HF/HCl attack on the Si–N bond of Si(OSiH3)3–NHSiH3 (SiON cluster model) in water, 3 further explicit waters, etchant at 1 mol/L, its parts already together, associative path by ωB97M-V/C-PCM//B3LYP-D4 (remark: this method missed its lab check; the change with temperature is unreliable; ωB97M-V's Si-N barriers are far below those from measured etch rates) → base-10 logarithm of the per-bond Eyring rate in s⁻¹ at 80 °C and a pre-associated etchant concentration of 1 mol L⁻¹ 6.4
niobium trialuminide (space group I4/mmm), phosphorus trapped by the niobium vacancy by r²SCAN+rVV10 on rescaled r²SCAN geometries (remark: not checked against measurements) → log₁₀(N_vac/N_host) for a trapped P fraction of 0.5 at T = 100 °C -51.5, log₁₀(N_vac/N_host) for a trapped P fraction of 0.5 at T = 400 °C -28.7, log₁₀(N_vac/N_host) for a trapped P fraction of 0.5 at T = 800 °C -18.1
gaseous Ti(C5Me5)(OMe), name: methoxo(pentamethylcyclopentadienyl)titanium by G0W0@ωB97X-D3(BJ)//ωB97X-D3(BJ) (remark: not checked against measurements) → EB of occupied level 1 (numbered from the HOMO, degenerate levels grouped) 5.6 eV, EB of occupied level 2 (numbered from the HOMO, degenerate levels grouped) 6.6 eV, EB of occupied level 3 (numbered from the HOMO, degenerate levels grouped) 8.0 eV, EB of occupied level 4 (numbered from the HOMO, degenerate levels grouped) 9.9 eV, EB of occupied level 5 (numbered from the HOMO, degenerate levels grouped) 11.6 eV, EB of occupied level 6 (numbered from the HOMO, degenerate levels grouped) 11.6 eV
pristine Co(0001), F atom (bonded to C; one of 3 alike) of intact adsorbed CF3COOH, coverage 1.19 per nm² by r²SCAN ΔSCF on r²SCAN+rVV10 geometries (remark: not checked against measurements) → F 1s binding energy shift relative to F bonded to C in gas-phase CF3COOH (work function of the adsorbate-free surface added) -2.05 eV, F 1s BE shift, initial-state part (adsorbate-free surface WF added, reference: F bonded to C in gas-phase CF3COOH) 0.00 eV, F 1s BE shift due to final-state effects, referenced to F bound to C in CF3COOH vapor (WF of the adsorbate-free surface added to the BE) -2.05 eV
reaction Ti(N(CH3)2)3Cp(g) + 4 SiH2I2(g) → TiSi2(s) + CpH(g) + 2 SiI4(g) + 3 CH3NCH2(g) + 5 H2(g) by rev-vdW-DF2 (remark: this method missed its lab check, putting depositions too far uphill) → electronic energy change of the reaction, ΔE 3.89 eV, reaction free energy at 200 °C with each gas at 1 bar -0.23 eV, reaction free energy at 300 °C with each gas at 1 bar -0.96 eV, reaction free energy at 400 °C with each gas at 1 bar -1.70 eV
a-Ga-Zn-O (cation ratio Ga:Zn = 2:1), O atom (neighbours Ga at 1.87 Å (which has 5 O), Zn at 1.89 Å (4 O), Zn at 1.91 Å (4 O)), defect-free, quenched sample 5, 1 eV broadening, energy scale calibrated to ZnO's measured peak by LAK with a full core hole on r²SCAN geometries (remark: such values missed their lab check; a learned potential made the glass) → O K-edge XANES onset energy at σ = 0.25 Mb 532.05 eV, O K-edge XAS centroid (528–548 eV) 538.73 eV, energy of the 1st of 5 peaks in the oxygen K-edge X-ray absorption spectrum 534.0 eV, photon energy of O K-edge absorption peak 2 of 5 536.5 eV, O K-edge absorption peak energy (3rd of 5 peaks) 542.6 eV, photon energy of the 4th of 5 absorption maxima at the oxygen K edge 544.9 eV
Nb at the (11-21)[1-100] symmetric tilt grain boundary in hcp Ru, one solute atom per 0.84 nm² by DFT (PBEsol) (remark: the same calculation in r2SCAN missed its lab check) → ΔE_seg for the most stable segregation site, bulk Ru substitutional reference (negative = attractive) -0.36 eV
cubic boron arsenide, H–vacancy defect pair (H_i–V_B), charge 0, C3v symmetry, local vibrational mode: the 2nd highest of 2, a bend or wag of H across its bond to As, 2-fold degenerate, in a phonon gap by PBEsol at r²SCAN's lattice (remark: its lab check passed, but had no case like this) → harmonic vibrational frequency (64-site supercell, single k-point) 428 cm-1
the aqueous cleavage of the Si-O bond of Si(CH=CH2)(CH3)2-OSiH3 (a cluster model of a silylated oxide or low-k film) by acid hydrolysis with H3O⁺, 3 further explicit waters, etchant at 1 mol/L, direct path with no adduct by B3LYP-D4/C-PCM (remark: this method missed its lab check; probably too high, as the hydronium must stay beside the bond) → free energy difference at 25 °C between the two points that fix the ωB97M-V barrier (upper minus lower) 97.8 kJ mol⁻¹
4H-silicon carbide, vacancy–S defect pair (V_C–S_C), 4H polytype, charge +1, spin 1/2, on the hexagonal site of C and the quasi-cubic site of C, about Cs symmetry, nucleus: S with 4 Si at 2.15 to 2.44 Å, part of the defect, 3.48 Å from the atom with the most spin by r²SCAN on HSE06 geometries → ³³S quadrupolar coupling constant CQ 7.66 MHz, Voronoi spin population of the atom -0.002 electrons
single Fe adatom at a close-packed step on the Pt(100) surface by RPBE → total-energy difference, adatom at the base of the step minus adatom on the terrace -0.143 eV
gas-phase dissociative ionization e⁻ + Mg(EtCp)F → Mg(EtCp) + F⁺ + 2 e⁻ by PBE0-D3(BJ)//ωB97X-D3(BJ) (remark: not checked against measurements) → thermodynamic threshold energy at 0 K 23.30 eV